Calculated properties

## monoclinic InGaZnO₄ (No. 10), nitrogen–vacancy defect pair (NO–VIn), Ga and Zn ordered in rows, charge 0, spin 1, on the In site with 6 O at a mean 2.19 Å and the O site with 1 Ga and 3 In at a mean 2.15 Å, about C1 symmetry, nucleus: In with 5 O at 2.10 to 2.24 Å and 1 N at 2.36 Å, 2.36 Å from the atom with the most spin
DD-PBE0 on HSE06 geometries results
remark: the isotropic part lacks core polarization
¹¹⁵In isotropic hyperfine constant: 149 MHz
anisotropic ¹¹⁵In hyperfine interaction constant b (A∥ = a + 2b): 13.5 MHz

## gaseous CH3CH2CH2NH
ωB97M-V//ωB97X-D3(BJ) results
remark: not checked against measurements
adiabatic ionization potential with rearrangement of the cation: 5.17 eV

## bare Rh(111), N atom (bonded to 3 Rh of the surface) of reacted NF3 (split into N (on Rh) and 3 × F (on Rh)), coverage 1.01 per nm²
r²SCAN on r²SCAN+rVV10 geometries results
remark: other products may be lower
ground-state partial charge on N from Bader analysis: -0.65 e
final-state Bader charge of N, including the core-hole charge: -0.77 e
ΔN_Bader of the adsorbate (core-hole state minus ground state, overestimates charge transfer): 1.13

## the reaction CH2CH2CHC* → CHCH2CHC* + H* on Ru(0001)
optB88-vdW//rev-vdW-DF2 results
remark: not checked against measurements
ΔEr (each adsorbed species calculated separately): -0.22 eV

## Nb(CH₃O)₄* → Nb(CH₃O)₃* + CH₃O* on Si-terminated NbSi₂(101̄2)
RPBE//rev-vdW-DF2 results
remark: this method puts whole depositions too far uphill
ΔEr (each adsorbed species calculated separately): -0.51 eV

## N on O's site in amorphous In-Ga-Zn oxide (In:Ga:Zn = 1:3:2), at an O site originally bonded to Ga at 1.79 Å, Zn at 1.94 Å, Zn at 2.10 Å, In at 2.41 Å
HISS results
remark: a learned potential made the glass; not checked against measurements, and a related check on crystals missed; a single hole may be bound too weakly; one site in one model
trap depth Ec − Et (-1/0): 1.32 eV
trap level Et − Ev (-1/0): 2.45 eV

## otherwise H-terminated GaN(0001), reaction CH3* + H* → CH2* + H2(g) (elimination from an adsorbed fragment; the group's H leaves with the other site's H) at two neighbouring top atoms (Ga-CH3 and Ga-H), θ(H) = 3/4, in-plane cell area 1.05 nm²
ωB97M-V//r²SCAN+rVV10 results
remark: not checked against measurements
overall reaction energy, products separated: 2.07 eV
E_rxn to the isolated products, best site sampled: 1.94 eV
ΔE_rxn (adsorbed products, before desorption): 1.91 eV
desorption energy of the volatile product: 0.15 eV

## an isolated pair of neutral Al and Ga atoms, lowest electronic state found, classical scattering by the repulsive part of the potential, by centre-of-mass energy
scalar-relativistic PBE0 results
remark: not checked against measurements
momentum-transfer cross section at 100 eV: 3.03 Å²
momentum-transfer cross section at 300 eV: 1.78 Å²
momentum-transfer cross section at 1000 eV: 0.882 Å²
momentum-transfer cross section at 3000 eV: 0.406 Å²

## hydroxylated α-Al₂O₃(0001) surface with 15.3 bridging OH groups per nm², C atom (in C2H6AlO3; bonded to 3 H and O) of the adsorbed product of the step O-AlMe2* + O3 → O-AlMe(OOOMe)* (earlier: AlMe3 monomer binds at O-H and loses Me as CH4), surface concentration Γ = 0.73 nm⁻²
PBEsol ΔSCF on r²SCAN+rVV10 geometries results
remark: not checked against measurements; the product may have lower forms
ΔBE(C 1s) vs. C bonded to 3 H and Al in AlMe3(g): 1.11 eV

## bare W(110) surface, C atom (bonded to H, 2 C and Ru; C-C 1.41 to 1.43 Å, C-Ru 2.32 Å; one of 2 alike) of intact adsorbed Ru(EtCp)2, surface concentration Γ = 0.88 nm⁻²
RPBE ΔSCF on r²SCAN+rVV10 geometries results
remark: not checked against measurements; partly dissociated, with a bond stretched by over 18%
C 1s XPS chemical shift vs. C bonded to H, 2 C and Ru in the free Ru(EtCp)2 molecule (non-hydrogen neighbours at 1.43, 1.43 and 2.18 Å), after addition of the work function of the adsorbate-free surface: -0.47 eV

## cubic Nb (No. 229), freestanding nanowire (growth direction [100], diameter 1.06 nm), 16 atoms per unit cell
PBEsol + non-self-consistent spin-orbit coupling on rescaled r²SCAN geometries results
remark: run without spin, though it may be magnetic
density of states at the Fermi level: 1.39 states/(eV atom)

## Cu₂O(100) with 5.6×10¹⁴ cm⁻² bridging OH (copper native oxide model), reaction O-H* + Ru(PhEt)(Et-chd) → O-Ru(Et-chd)(PhEt·H)* (Ru(PhEt)(Et-chd) = (1-ethyl-1,4-cyclohexadiene)(ethylbenzene)ruthenium), surface cell area 1.43 nm²
r²SCAN+rVV10 results
atoms-in-molecules (AIM) charge of the reacting O atom at the transition state: -1.10 e
atoms-in-molecules (AIM) charge of the reacting H atom at the transition state: 0.37 e
atoms-in-molecules (AIM) charge of the reacting Ru atom at the transition state: 0.80 e
atoms-in-molecules (AIM) charge of the reacting C atom at the transition state: -0.14 e

## the aqueous cleavage of the Si-O bond of Si(OCH3)2(CH2OC(O)(CH2CH2CH3))-OCH3 by OH⁻, 3 further explicit waters, etchant at 1 mol/L, associative path
ωB97M-V/SMD//B3LYP-D4 results
remark: this method missed its lab check
Eel(reactant complex) − Eel(separated reactants): -39.1 kJ mol⁻¹
E_elec rel. to isolated reactants (TS1, Si-O formation/H transfer): -23.2 kJ mol⁻¹
relative electronic energy of the adduct intermediate (separated reactants set to zero): -78.2 kJ mol⁻¹
electronic energy of TS2 (Si-O bond cleavage and H transfer) relative to the separated reactants: -42.5 kJ mol⁻¹
electronic energy of the post-reactive complex measured from the reactants at infinite separation: -96.8 kJ mol⁻¹

## Ru5Si3 (Pbam), r2SCAN structure, axes c < a < b
LAK + Boltzmann transport with a constant mean free path results
remark: the same calculation in r2SCAN missed its lab check; the mean Hall coefficient's sign depends on the scattering that is assumed; so anisotropic that a polycrystal's value can lie far from the mean
ordinary Hall coefficient R0 at 295 K in a weak field parallel to a (negative for electron-like carriers): 0.463 ×10⁻¹⁰ m³/C
295 K ordinary Hall coeff. (low field, B along b, − for electrons, + for holes): 0.037 ×10⁻¹⁰ m³/C
normal Hall coefficient at 295 K in a weak magnetic field parallel to c (negative for n-type conduction): -2.46 ×10⁻¹⁰ m³/C
ordinary Hall coefficient R0 in the weak-field limit at 295 K, averaged over directions (negative for electron-like carriers): -0.654 ×10⁻¹⁰ m³/C

## regular Hf-O bond near the a-HfO₂/a-InGa₃Zn₂O₈ interface, 3.0 Å into the amorphous HfO2 from interface 1, total charge 0, reaction: among the atoms of Hf-O + HF, a step that breaks O-Hf, O-H, O-Hf, O-Hf, Hf-O, Hf-O and Hf-F and forms Zn-O, O-Hf, O-Hf, O-Hf, O-Hf, O-Hf, O-H, Hf-F, Hf-O, Hf-F and Hf-O
r²SCAN + harmonic transition-state theory results
remark: one path at one site in one model; a more direct path may be much lower; may include a change elsewhere in the stack; more than one step, with one saddle converged; only H's modes are counted, with one too many at the saddle; no tunnelling; not checked against measurements
hydrogen/deuterium rate ratio of the forward reaction at 125 °C: 1.3
hydrogen/deuterium rate ratio of the forward reaction at 400 °C: 1.2
hydrogen-to-deuterium isotope effect on the backward reaction rate at 125 °C: 1.2
hydrogen-to-deuterium isotope effect on the backward reaction rate at 400 °C: 1.2

## aqueous-phase attack of the H₂F₃⁻ ion that cleaves the Si–N bond of Si(NH₂)₃-NHSiH₃ (a cluster representing silicon nitride), 1 M etchant, 3 more waters treated explicitly, associative channel
ωB97M-V/SMD//B3LYP-D4 results
remark: this method missed its lab check
electronic energy of the post-reactive complex measured from the reactants at infinite separation: -159.6 kJ mol⁻¹

## cassiterite (SnO₂), magnesium on the tin site (MgSn), charge +1, spin 3/2, about Cs symmetry, nucleus: Sn with 6 O at 2.02 to 2.08 Å, 4.26 Å from the atom with the most spin, mean of 2 alike
DD-PBE0 on HSE06 geometries results
remark: a lower, rearranged state exists; the ground state is unsure; the isotropic part lacks core polarization
a_iso(¹¹⁹Sn): 7.58 MHz
axial component b of the tin-119 hyperfine tensor (A∥ = A_iso + 2b): -0.15 MHz

## the third transition state in the aqueous cleavage of the Si-Si bond of SiH(OH)-Si on an edge of a ten-atom cage cut from silicon and capped with H, as on a (100) face (a cluster model of silicon) by OH⁻, 3 further explicit waters, etchant at 1 mol/L, associative path; at this point: H transfer
ωB97M-V/SMD//B3LYP-D4 results
IAO partial charge of the central Si: 1.25 e
IAO charge q(Si) of the leaving atom: -0.16 e

## OH-terminated α-cristobalite SiO₂(101), 4.9 single SiOH/nm², reaction O-SiH3* + NH3 → O-SiH2(NH2)* + H2 (co-reactant's ligand exchange; following O-H* + SiH3(NiPr2) → O-SiH3* + HNiPr2; the grafted Si is bonded to one O of the surface), 1.63 nm² supercell
transition-state theory on ωB97M-V//r²SCAN+rVV10 with a CCSD(T) cluster correction results
remark: r2SCAN+rVV10 missed its lab check on barriers; a higher saddle may lie on the way
lg(k/s⁻¹), adsorbed state → TS, at 300 °C: -2.4
lg(k/s⁻¹), adsorbed state → TS, at 400 °C: -0.6

## gas-phase reaction SiEtF3 → SiF3 + Et
a collision-limit estimate on ωB97M-V//PBE0-D3(BJ) results
remark: not checked against measurements
log10 of the upper-bound first-order rate constant (s⁻¹) in the high-pressure limit at 200 °C: -26.1
log10 of the upper-bound first-order rate constant (s⁻¹) in the high-pressure limit at 300 °C: -18.1
log10 of the upper-bound first-order rate constant (s⁻¹) in the high-pressure limit at 400 °C: -12.5

## adlayer of MeCp on Hf/N-terminated HfN(100), supercell area of 1.03 nm²
optB88-vdW//rev-vdW-DF2 results
remark: not checked against measurements; a forced packing, past saturation; the program warned about an electronic state
adlayer formation energy per adsorbate at 4.9/nm², with gaseous CH₄ and H₂ as reference states: 5.55 eV

## P21/c monoclinic phase of ZrO₂ with La dopants on 3.12% of cation sites and Nb co-dopants on 3.12%, zero pressure, one Zr₃₀LaNbO₆₄ SQS
HSE06 results
mean static dielectric constant at fixed strain: 20.2
smallest principal component of the clamped static dielectric tensor: 16.8
middle eigenvalue of the static dielectric tensor at fixed strain: 20.9
maximum principal value of the clamped static dielectric tensor (constant strain): 23.0

## hydroxylated monoclinic HfO2(-111), with 2.3 terminal OH and 2.3 bridging OH per nm², band of the Hf-O stretch of O bonded to C and Hf (mixed with the antisymmetric Hf-O stretch of O bonded to C and two Hf; one mode per cell) at the reacting site after the step O-H* + Hf(OMe)4 → O-Hf(OMe)3* + MeOH, 1.3 nm² cell
rev-vdW-DF2 results
remark: such values missed their lab check in r2SCAN+rVV10; the product may have lower forms
harmonic frequency: 471 cm⁻¹

## β-Si₃N₄(0001) (clean surface), etch step *NH + HBr(g) → Br (on 1 Si) + *NH-H (HBr splitting its H-Br bond; once the site has reacted with 1 HBr), cell area 1.50 nm²
rev-vdW-DF2//r²SCAN+rVV10 results
remark: not checked against measurements; the surface is metastable, as it has a lower form
ΔE_ads prior to reaction (< 0 when bound): -0.82 eV
energy of the product state with respect to the non-interacting reactants: -1.86 eV

## the aqueous cleavage of the Si-O bond of Si(OCH2CH3)3-OCH2CH3 by water, 3 further explicit waters, in pure water, associative path
r²SCAN-D4/SMD//B3LYP-D4 results
remark: this method missed its lab check
Gibbs free energy of the reactant complex relative to the separated reactants at 25 °C: 10.3 kJ mol⁻¹
Gibbs activation energy ΔG‡ of TS1 measured from the separate reactants (3 H transfers with formation of the Si-O bond, 25 °C): 84.6 kJ mol⁻¹
ΔG of the first intermediate (adduct) vs. separated reactants at 25 °C: 50.7 kJ mol⁻¹
ΔG(separated reactants → adduct Int2) at 25 °C: 87.2 kJ mol⁻¹
Gibbs free energy of the product complex relative to the separated reactants at 25 °C: -1.8 kJ mol⁻¹

## the reaction AlH(N(CH3)2)2* → AlH(N(CH3)2)* + N(CH3)2* on Al/Ni-terminated NiAl(110)
RPBE//rev-vdW-DF2 results
forward activation barrier from the adsorbed reactant: 0.97 eV
saddle-point energy with respect to the gaseous reactant: -0.20 eV

## initially bare MgO(100) surface at HF coverage of 5.7 nm⁻², removal of one surface atom as MgF2(g), 1.41 nm² supercell
rev-vdW-DF2//r²SCAN+rVV10 results
remark: not checked against measurements; a rebuilt layer, which a real surface needn't reach; an upper bound
energy required for removal at the least strongly held site found, any ligands being taken from the surface: 5.82 eV

## P2O5-SiO2 glass with an atomic ratio Si:P of 8:1 (model composition Si₃₂P₄O₇₄), one NO molecule, transition-state structure in a ring of 9 Si, 1 P and 10 O atoms at the bottleneck of a single cell, with a closest contact of 2.37 Å (N–O), centered 2.25 Å from the nearest atom in the unperturbed amorphous network
r²SCAN+rVV10 results
remark: the glass is a bond-switching model; the search can miss sites where the gas takes an electron or reacts
highest harmonic frequency of the guest (host atoms fixed): 1900 cm⁻¹
2nd highest harmonic frequency of the guest (host atoms fixed): 310 cm⁻¹
3rd highest harmonic frequency from the guest-only partial Hessian: 260 cm⁻¹
4th highest harmonic frequency of the guest (host atoms fixed): 240 cm⁻¹
5th highest harmonic frequency of the guest (host atoms fixed): 170 cm⁻¹

## an extra Na atom in amorphous ZnSnO3, charge +1, mean over cells
HSE06 on r²SCAN geometries results
remark: not checked against measurements; a learned potential made the glass
barrier to diffuse 10 Å from its lowest-energy site: 1.95 eV

## CH₂NH₂* dissociation to CHNH₂* + H* over the Ru/Si-terminated CsCl-type RuSi(110) slab
harmonic transition-state theory on r²SCAN+rVV10//rev-vdW-DF2 results
remark: the same calculation in rev-vdW-DF2 missed its lab check on barriers
log10 of the forward rate constant in s⁻¹ at 200 °C: 6.5
log10 of the forward rate constant in s⁻¹ at 300 °C: 7.5
log10 of the forward rate constant in s⁻¹ at 400 °C: 8.3
log10 of the reverse rate coefficient in s⁻¹ per surface site at 300 °C, for unit coverages of the reacting species: 8.0

## aqueous oxidation of the Si-H bond of Si(OSiH3)2(SiH3)-H (a cluster model of silicon's native oxide) by peracetic acid, stepwise oxidation mechanism, 3 additional explicit waters, etchant concentration 1 mol/L
PBE0-D3(BJ)/SMD//B3LYP-D4 results
remark: this method missed its lab check; the change with temperature is unreliable
log10 k (Eyring, per bond, k in s⁻¹, 80 °C, 1 M etchant): -1.7

## two-atom system of uncharged C and Re in free space, state: lowest found, energy reference: free atoms
scalar-relativistic PBE0 results
remark: not checked against measurements
interaction energy at a separation of 0.2 Å: 7128.3 eV
interaction energy at a separation of 0.25 Å: 4349.4 eV
interaction energy at a separation of 0.3 Å: 2837.2 eV
interaction energy at a separation of 0.35 Å: 1914.0 eV
interaction energy at a separation of 0.4 Å: 1323.3 eV
interaction energy at a separation of 0.45 Å: 939.1 eV